molybdenum (Mo) [Im-3m], freestanding nanowire (growth direction [111], diameter 0.6 nm), 5 atoms per repeat, 300 K, current along the wire | PBEsol on rescaled r2SCAN geometries (remark: not checked against measurements) | ballistic conductance at E − EF = -0.2 eV: 5.56 G₀ | ballistic conductance at E − EF = -0.1 eV: 5.64 G₀ | ballistic conductance at E − EF = +0.1 eV: 6.00 G₀ | ballistic conductance at E − EF = +0.2 eV: 6.25 G₀
single Pd atom on unsupported pristine trigonal-prismatic (1H) monolayer WSe2 at 6% equibiaxial tensile strain, where it lands | r2SCAN+rVV10 | Bader charge on the Pd atom: 0.04 e | Hirshfeld magnetic moment of Pd: 0.00 μ_B | total spin magnetic moment: 0 μ_B | nearest-neighbor Pd–Se distance: 2.46 Å | nearest-neighbor Pd–W distance: 2.74 Å
non-crystalline In–Ga–Zn oxide with [In]:[Ga]:[Zn] = 1:2:1, O atom (neighbours Ga at 1.83 Å (which has 4 O), Ga at 1.89 Å (4 O), Zn at 1.92 Å (4 O); 2.41 Å from the defect) at an O vacancy (charge 0; the missing O was bonded to 3 Ga; nearest metals Ga at 1.5 Å, Ga at 1.7 Å, Ga at 2.6 Å, Ga at 3.4 Å and Zn at 3.4 Å) | HSE06 ΔSCF on r2SCAN geometries (remark: not checked against measurements; a learned potential made the glass) | ΔEB(O 1s) with respect to the pristine-film O average: 0.39 eV
amorphous SiO2 with 4.1×10¹⁴ OH/cm², reaction Ru(dmbd)(CO)3 → Ru(dmbd)(CO)2* + CO (Ru(dmbd)(CO)3 = tricarbonyl(2,3-dimethylbutadiene)ruthenium) at a full inhibitor layer of trimethoxy(propyl)silane (bound by Si(nPr)(OMe)3 + H* → SiC5H13O2* + CH4O; 2.8 per nm²), 1.45 nm² cell, gas at 10 Pa | transition-state theory on ωB97M-V//r2SCAN+rVV10 (remark: not checked against measurements; from a constrained structure, not a true saddle; one patch of a glass that a learned potential made; the slab has a lower form; with estimated vibrations) | log10 of the surface reaction rate constant relative to the adsorbed state, k in s⁻¹, T = 250 °C: -33.9
H loss from cyclic C(CCH3)CCHCHCH* to cyclic C(CCH2)CCHCHCH* and adsorbed H on Si-terminated NiSi2(111) | RPBE//rev-vdW-DF2 | forward activation barrier from the adsorbed reactant: 1.28 eV
CH3NC(CH2)NCH3 adsorbate on IrSi(011) with Si termination, indexed with axes b < a < c | r2SCAN+rVV10//rev-vdW-DF2 (remark: the same calculation in rev-vdW-DF2 missed its lab check) | reaction energy to form it from the gases CH4, NH3 and H2: 3.79 eV
zinc-blende indium(III) antimonide, tantalum substitutional on indium | r2SCAN+rVV10 (remark: the spin is unsure) | number of unpaired electrons (q = +2): 0.0 | number of unpaired electrons (q = +1): 1 | number of unpaired electrons (q = 0): 2 | Ta site-projected magnetic moment inside the PAW augmentation sphere, defect charge +1: 0.69 μ_B | Ta site-projected magnetic moment inside the PAW augmentation sphere, defect charge 0: 1.19 μ_B
V2B3 [Cmcm], r2SCAN structure, axes c < a < b | PBEsol | ⟨vF⟩: 4.26 ×10⁵ m/s
hydroxylated monoclinic ZrO2(-111), with 4.5 bridging OH per nm², inhibitor layer of 3-hexyne (bound by hexyne + H* → C6H11*), 1.33 nm² cell | optB88-vdW//r2SCAN+rVV10 (remark: r2SCAN+rVV10 missed its lab check on layers' densities and losses; sensitive to the site; this layer may not form) | differential reaction energy per molecule between coverages of 0 and 0.8 nm⁻²: -1.91 eV | differential reaction energy per molecule between coverages of 0.8 and 1.5 nm⁻²: -2.05 eV | differential reaction energy per molecule between coverages of 1.5 and 2.3 nm⁻²: -1.90 eV | differential reaction energy per molecule between coverages of 2.3 and 3 nm⁻²: -1.96 eV | differential reaction energy per molecule between coverages of 3 and 3.8 nm⁻²: -1.12 eV
a-Si3N4 with 4.3 NH2/nm² and 4.3 NH/nm², reaction [C2H4S2]H* + MoO2Cl2 → [C2H4S2]MoO2Cl* + HCl at a full inhibitor layer of 1,2-ethanedithiol (bound by ethanedithiol + NH2* → C2H5S2* + NH3; 3.4 per nm²), 1.16 nm² cell, gas at 10 Pa | transition-state theory on HSE06-D3(BJ)//r2SCAN+rVV10 (remark: not checked against measurements; its edge-sharing tetrahedra may be unusually reactive; one patch of a glass that a learned potential made; the reference layer relaxed to a lower form; the slab has a lower form; with estimated vibrations) | log10 of the site-normalized net reaction rate in s⁻¹ at 250 °C, with competing channels neglected: -2.5 | log10 of the site-normalized net reaction rate in s⁻¹ at 400 °C, with competing channels neglected: -2.1 | log10 of the site-normalized net reaction rate in s⁻¹ at 550 °C, with competing channels neglected: -1.8
cleavage of fluorine from surface-bound SiF3I, with SiF2I and F both staying adsorbed, on C54-TiSi2(111) terminated by silicon | harmonic transition-state theory on RPBE//rev-vdW-DF2 (remark: a lower path, on which other bonds change too, may exist; only an estimate, as no saddle converged; the reactant is unbound in this method, so this means little) | base-10 logarithm of the forward reaction rate constant in s⁻¹ at 200 °C: 2.2 | base-10 logarithm of the forward reaction rate constant in s⁻¹ at 300 °C: 3.9 | base-10 logarithm of the forward reaction rate constant in s⁻¹ at 400 °C: 5.1
amorphous ternary oxide containing indium and gallium in a mole ratio of 3 to 1, In atom (bonded to 5 O; 2.81 Å from the defect) at interstitial H (charge +1; as a hydroxyl; nearest metals In at 2.5 Å, In at 2.6 Å, In at 2.8 Å, In at 2.9 Å and In at 2.9 Å) | HSE06 on r2SCAN geometries (remark: such values missed their lab check, which had only other elements; a learned potential made the glass) | C_Q (e²qQ/h) of ¹¹⁵In: 174 MHz